DFT results

DFT-r2SCAN run on amorphous InGaZnO4, O atom (bonded to 1 In and 2 Ga; 2.85 Å from the defect) at interstitial H (charge -1; as H on metal; nearest metals In at 1.8 Å, In at 2.0 Å, Ga at 3.0 Å, Ga at 3.0 Å and In at 3.1 Å) (remark: such values missed their lab check; a learned potential made the glass; usually not the lowest form at this charge; includes a lasting rearrangement of the glass) finished: ¹⁷O quadrupolar coupling constant C_Q = 5.31 MHz, electric-field-gradient (EFG) asymmetry η = 0.48